DFT results

PET-OMat-S (machine-learned potential) gives SiSn (Imm2) a volume per atom of 27.8 Å³/atom.